Simulation summary

| Crystal | Symmetry | Case | Functional | Remark | Result |
|---|---|---|---|---|---|
| rock-salt NbC | Fm-3m | - | RPBE + Boltzmann transport with electron-phonon scattering | the same calculation in r2SCAN missed its lab check on Hall coefficients for a constant mean free path | ordinary weak-field Hall coefficient at 295 K (negative if electron-like) -0.539 ×10⁻¹⁰ m³/C; phonon-limited Hall mobility at 295 K 2.4 cm²/(V s) |
| Al (aluminum) | Fm$\bar{3}$m, #225 | H–H interstitial–interstitial complex, 108 atoms in the defect-free supercell | RPBE on rescaled r²SCAN geometries | not checked against measurements; takes r2SCAN's k-mesh correction, which is too large for this functional | binding energy (of the most stable configuration found, positive if they attract) 0.062 eV |
| non-polar orthorhombic (Pbcn) Hf0.5Zr0.5O2 with S on 3.12% of the anion sites | - | no applied stress, one SQS realization with cell contents Hf$_{16}$Zr$_{16}$O$_{62}$S$_2$ | r²SCAN | not checked against measurements | shortest edge of the pseudocubic cell 4.991 Å; middle edge of the pseudocubic cell 5.249 Å; longest edge of the pseudocubic cell 5.745 Å |
| H$_2$S on non-crystalline SiO$_2$ with 4.1 F per nm² | - | coverage 0.69 × 10¹⁴ cm⁻², molecular state | CCSD(T)-corrected RPA+rSE//r²SCAN+rVV10 | not checked against measurements; one small patch, and a learned potential made the glass; the surface is metastable, as it has a lower form | adsorption energy (negative if bound) -0.25 eV |
| TiSi$_2$ (titanium disilicide) | Cmcm, #63 | interstitial fluorine atom, most stable configuration, F chemical potential from HF (reactant) and H$_2$ (product) | PBEsol on rescaled r²SCAN geometries | not checked against measurements | solution energy (without zero-point energy) 3.40 eV; solution energy (with zero-point energy from r2SCAN) 3.36 eV |
| corundum (aluminum oxide) | - | gallium-for-aluminum substitution, total magnetic moment 1 μB for q = -1 and 0 μB for q = -2 | DD-r²SCAN | one charge is never the lowest (negative U); such values missed their lab check | vertical photoionization energy (electron release from charge -2) 3.53 eV; vertical emission energy if radiative (hole capture at charge -2) 6.62 eV |
| isolated system of one neutral oxygen atom and one neutral rhodium atom | - | most stable electronic state found, E = 0 for the dissociated atoms | scalar-relativistic ωB97M-V | not checked against measurements | interaction energy (0.15 Å apart) 11751.7 eV; interaction energy (0.2 Å apart) 6863.9 eV; interaction energy (0.25 Å apart) 4276.3 eV; interaction energy (0.3 Å apart) 2783.8 eV; interaction energy (0.35 Å apart) 1893.2 eV; interaction energy (0.4 Å apart) 1340.4 eV |
| HfO$_2$ (hafnia) | Pca2$_1$, #29 | strontium-for-hafnium substitution, ground-state structure at each charge state q | HSE06 | not checked against measurements | lowest principal value of the elastic dipole (positive if it expands the crystal) (charge -2, Fermi level at the valence band top) 14.8 eV; middle principal value of the elastic dipole (positive if it expands the crystal) (charge -2, Fermi level at the valence band top) 21.1 eV; highest principal value of the elastic dipole (positive if it expands the crystal) (charge -2, Fermi level at the valence band top) 27.1 eV |
| amorphous In-Ga-O with In:Ga = 3:1 | - | O atom (neighbours Ga at 1.86 Å (which has 4 O), In at 2.09 Å (6 O), In at 2.15 Å (6 O); 3.41 Å from the defect) at an O vacancy (charge +2; the missing O was bonded to 3 In and 1 Ga; nearest metals In at 2.4 Å, In at 2.4 Å, In at 2.7 Å, Ga at 3.0 Å and Ga at 3.5 Å), broadening width 1 eV, energies corrected to reproduce the experimental peak in ZnO | r²SCAN with a full core hole | not checked against measurements; a learned potential made the glass; includes a lasting rearrangement of the glass | peak cross-section of the O K-edge absorption (1st of 2 peaks) 1.01 Mb; peak cross-section of the O K-edge absorption (2nd of 2 peaks) 0.88 Mb |
| an isolated pair of neutral Hf and Os atoms | - | lowest electronic state found, the interaction energy over the bare nuclei's repulsion | scalar-relativistic r²SCAN | not checked against measurements | screening function (0.45 Å apart) 0.0414; screening function (0.5 Å apart) 0.0323; screening function (0.6 Å apart) 0.0196; screening function (0.7 Å apart) 0.0123; screening function (0.8 Å apart) 0.00790; screening function (0.9 Å apart) 0.00512 |
| substitutional Zn at the Ni site 5.0 Å below the Ni/Si-terminated NiSi(010) surface | - | axis convention b < a < c | rev-vdW-DF2 | - | height of Zn above the clean surface's top atoms -4.93 Å; displacement of Zn from the lattice site 0.09 Å; distance from Zn to the nearest Si 2.40 Å; distance from Zn to the nearest Ni 2.61 Å; Bader charge of Zn 0.07 e; largest displacement of a host atom 0.18 Å |
| Ru(0001), with a full layer of H in fcc hollows | - | N atom (in C6H16N, which has no bond to the surface; bonded to H and 3 C) of reacted NEt3 (turned into C6H16N (with H from the slab, with no bond to the surface)), coverage 0.99 per nm² | r²SCAN on r²SCAN+rVV10 geometries | other products may be lower | Bader charge of N (ground state) -1.10 e |
| breakdown of CH$_3$C(O)NC already adsorbed on cobalt (0001) into CH$_3$* and CNCO* | - | - | RPBE//rev-vdW-DF2 | not checked against measurements | reaction energy (each species adsorbed separately) 0.65 eV |
| sandwich of non-crystalline Al$_2$O$_3$ between molybdenum (110) slabs enriched in oxygen by 6.2 atoms per nm² | - | O atom (bonded to 3 Al at 1.74 to 1.92 Å; 3.1 Å from the defect's centre; 3.5 Å into the amorphous Al2O3 from the electrode's outer plane) at interstitial N (1.3 Å outside the electrode's outer plane) in a stack | PBEsol ΔSCF on r²SCAN geometries | atoms' shifts narrowly missed their lab check; one small model of the interface; the stack has a lower, rebuilt form; includes a wider rearrangement of the stack | core-level O 1s binding-energy shift (relative to the same atom without the defect) -0.52 eV; initial-state part of the O 1s shift (relative to the same atom without the defect) -0.60 eV; final-state (screening) part of the O 1s shift (relative to the same atom without the defect) 0.08 eV |
| AlMe3 adsorbed on 4H-SiC(0001), with one OH on each top Si atom | - | coverage 1.02 × 10¹⁴ cm⁻², molecular state | r²SCAN+rVV10 | an idealized termination | shortest bond from adsorbate Al to surface O 2.06 Å; largest change in Al-C bond length on adsorption 0.031 Å |
| the gas-phase reaction cyclo[CH(CH3)CH2CH2CH2CH2] → cyclo[C(CH3)CH2CH2CH2CH2] + H | - | - | optB88-vdW//PBE0-D3(BJ) | not checked against measurements | reaction enthalpy at 298 K 380.4 kJ/mol |
| one added water molecule (whole or as two hydroxyls) in amorphous InGaZnO4 (cooled at 3 K/ps) | - | charge 0, as two hydroxyls, with O bonded to Zn at 2.17 Å, In at 2.21 Å, Ga at 2.31 Å, and O bonded to Ga at 1.99 Å, In at 2.15 Å | r²SCAN | a learned potential made the glass | highest harmonic wavenumber of the defect's atoms, with the host held 3532 cm-1; mean Bader charge of that O -1.27 e |
| bare Cu(111) surface | - | reaction [C5H7O2]* + Hf(OtBu)4 → OtBu* + [C5H7O2]Hf(OtBu)3* (Hf(OtBu)4 = tetrakis(tert-butoxo)hafnium) at a full inhibitor layer of acetylacetone (enol) (bound by Hacac → C5H7O2* + ½ H2; 2.7 per nm²), 1.48 nm² slab cell, gas phase at 10 Pa | transition-state theory on optB88-vdW//r²SCAN+rVV10 | not checked against measurements; from a constrained structure, not a true saddle; with estimated vibrations | log10 of the rate constant of the reaction from the adsorbed state in s⁻¹ (250 °C) 1.3 |
| SiCl$_2$CH$_3$ dissociation into CH$_3$ and SiCl$_2$ on the Si-terminated (011) surface of MnP-type RhSi (lattice axes b < a < c) | - | - | rev-vdW-DF2 | this method missed its lab check | activation barrier from the adsorbed reactant 0.90 eV |
| hcp ruthenium(0001) / Os$_2$Al$_3$-structured Ru$_2$Al$_3$(110) | - | bottom-to-top order, 15:3 surface-cell match, maximum strain 1.8%, 25° twist between close-packed rows of successive crystals | PBEsol + Landauer transport | the same calculation in r2SCAN missed its lab check on sharp joins of pure metals; an idealized interface | specific resistance 1.85 fΩ m²; mean electron reflection probability (incident from the lower Ru) 81.0 %; mean electron reflection probability (incident from the upper Ru2Al3) 38.3 %; Landauer conductance per area 0.3218 ×10¹⁵ S/m² |
| reaction MoCp2* → Mo(cyclo[CCHCHCHCH])(Cp)* + H* on Mo(110) | - | - | harmonic transition-state theory on r²SCAN+rVV10//rev-vdW-DF2 | the same calculation in rev-vdW-DF2 missed its lab check on barriers | log10 of the forward rate constant in s⁻¹ (200 °C) 5.1; log10 of the forward rate constant in s⁻¹ (300 °C) 6.5; log10 of the forward rate constant in s⁻¹ (400 °C) 7.5; log10 of the backward rate constant in s⁻¹ (300 °C, per site at unit coverages) -0.2 |
| amorphous In-Zn-O with In:Zn = 1:1 | - | Zn atom (bonded to 3 O; to 4 O without the defect; 3.21 Å from the defect) at interstitial H (charge -1; as a hydroxyl; nearest metals Zn at 2.2 Å, Zn at 2.4 Å, In at 2.6 Å, In at 2.6 Å and In at 2.7 Å) | r²SCAN | not checked against measurements; a learned potential made the glass; metals trap two of the electrons, and in HSE06 such forms are almost never as stable as charge +1; includes a lasting rearrangement of the glass; without the cell's charged background, about 0.2 eV higher per unit of positive charge; with the core hole its sign may differ | initial-state Zn 1s binding-energy shift (relative to its element's mean in the defect-free film) 0.91 eV; initial-state Zn 1s binding-energy shift (relative to the same atom without the defect) 0.85 eV |
| freestanding (111)-oriented monoclinic ZrO$_2$ (P21/c) thin film with a thickness of 8 cation layers | - | uncapped, lattice free to relax in plane, pre-relaxation areas | r²SCAN+rVV10 | not checked against measurements | spacing between cation layers 1 and 2 (counted from the surface, mean of both faces) 2.850 Å; spacing between cation layers 2 and 3 (counted from the surface, mean of both faces) 2.864 Å; spacing between cation layers 3 and 4 (counted from the surface, mean of both faces) 2.863 Å; spacing between cation layers 4 and 5 (counted from the surface, mean of both faces) 2.862 Å |
| bare W(110) surface | - | reaction MoO2Cl2 → MoOCl2* + O* at a full inhibitor layer of pyridine (bound by pyridine → C5H4N* + ½ H2; 4.7 per nm²), 1.48 nm² slab cell, gas phase at 10 Pa | transition-state theory on r²SCAN+rVV10 | not checked against measurements; from a constrained structure, not a true saddle; the inhibitors move aside, over an unknown barrier; the rate leaves out the wait in a deeper state, so may be far too fast; the top may be a constrained point on the way into the layer; with estimated vibrations | log10 of the reverse rate constant in s⁻¹ (400 °C) 2.3 |